According to r2SCAN, La3Li2Ga2 in C2/m, #12 has a density of states N(E) averaged over approximately E_F ± 0.2 eV of 0.813 states/eV per atom.

At the r2SCAN level, ScHf2VC4 in P2/m (-1.5% biaxial strain in the (010) plane) shows a density of states N(E) averaged over approximately E_F ± 0.2 eV of 0.169 states/eV per atom and an average in-plane normal stress (+ tensile, − compressive) of -8.491 GPa.

According to PBEsol, Hf4WCN4 in I4mm, #107 has a density of states N(E) averaged over approximately E_F ± 0.2 eV of 0.324 states/eV per atom.

According to TM, UCoGa in P-62m, #189 (+1.6% biaxial strain parallel to (0001)) has a density of states N(E) averaged over approximately E_F ± 0.2 eV of 1.056 states/eV per atom, a spin polarization ratio near the Fermi energy of 32.78 % and a largest on-site spin moment of 1.573 μ_B.

According to r2SCAN, elemental silicon in Pm-3n, #223 (remark: doubtful: the k-mesh, or the interpolation on it, may be too coarse) has a density of states N(E) averaged over approximately E_F ± 0.2 eV of 0.453 states/eV per atom.

At the HSE12s level, La4PtNi2Pd in Pmm2, #25 shows a density of states N(E) averaged over approximately E_F ± 0.2 eV of 0.646 states/eV per atom.

According to LDA, Nb6MoRu in I4/mmm, #139 (+3.6% [110]/[001] shear strain) has a density of states N(E) averaged over approximately E_F ± 0.2 eV of 0.661 states/eV per atom.

According to PBEsol, Y2Cu2Ga in Cmmm has a density of states N(E) averaged over approximately E_F ± 0.2 eV of 0.708 states/eV per atom.

At the AM05 level, Fe3Al4 in I4/mmm, #139 shows a density of states N(E) averaged over approximately E_F ± 0.2 eV of 0.467 states/eV per atom, a spin polarization ratio near the Fermi energy of 26.31 % and a largest on-site spin moment of 1.977 μ_B.

According to r2SCAN+rVV10, Ti4PbC2Se in P-6m2, #187 has a density of states N(E) averaged over approximately E_F ± 0.2 eV of 0.447 states/eV per atom.

At the LDA level, TiNb2Cd in P42/mmc, #131 shows a density of states N(E) averaged over approximately E_F ± 0.2 eV of 1.398 states/eV per atom.

At the r2SCAN level, Co3Au3Sn2 in P-4m2, #115 shows a density of states N(E) averaged over approximately E_F ± 0.2 eV of 0.473 states/eV per atom, a spin polarization ratio near the Fermi energy of -42.18 % and a largest on-site spin moment of 1.900 μ_B.

As measured, VPt3 (phase not stated) has an ordered moment of 1 μB (for V, 1.7 K, atomically ordered). At the TM level, D022 VPt3 shows a density of states N(E) averaged over approximately E_F ± 0.2 eV of 0.888 states/eV per atom, an average band velocity magnitude at E_F of 3.305 10⁵ m/s, a spin polarization ratio near the Fermi energy of 34.11 % and a largest on-site spin moment of 0.802 μ_B.

At the HSE06 level, Zr3O in R-3c (+3% biaxial strain in the (11-20) plane) shows a density of states N(E) averaged over approximately E_F ± 0.2 eV of 0.285 states/eV per atom, a strain energy of 21.34 meV/atom and an average in-plane normal stress (+ tensile, − compressive) of 5.203 GPa.

According to rSCAN, Y4IrSe3 in Cmmm, #65 has a density of states N(E) averaged over approximately E_F ± 0.2 eV of 0.639 states/eV per atom.

At the HSE06 level, CrMg2AuN in P4/mmm, #123 (remark: not the ground state) shows a density of states N(E) averaged over approximately E_F ± 0.2 eV of 0.231 states/eV per atom, a spin polarization ratio near the Fermi energy of 2.40 % and a largest on-site spin moment of 3.221 μ_B.